Computed values

According to r2SCAN+D3(BJ), LuI3 (P63/m) (+5.4% shear strain between [0001] and [11-20]) (remark: doubtful: the differences between the cells may be largely numerical noise or rounding) has a me* of 0.81 mₑ.